Simulation summary

BaCd2P2 (P-3m1) by DFT (PBEsol) -> VRH shear modulus G 34.96 GPa, E_Hill 87.39 GPa, elastic constant C11 112.8 GPa, elastic constant C12 33.30 GPa, elastic constant C13 33.23 GPa